First-principles data

| Compound | Space group | System | Functional | Result |
|---|---|---|---|---|
| tungsten dioxide (WO2) | - | (110) surface slab, thickness: approx. 10 Å | PBEsol | cell parameter a 2.672 angstrom; unit cell dimension b 7.005 angstrom; average distance from each atom to its closest neighbor 1.941 angstrom; vertical distance between the top and bottom atoms 9.940 angstrom |
| monoclinic ordered Ga0.5In0.5P | C2/m, monoclinic | As_P, 1 out of 18 | LDA | density of electronic states g(E) within roughly 0.4 eV on either side of the Fermi level 0.475 states/eV per atom |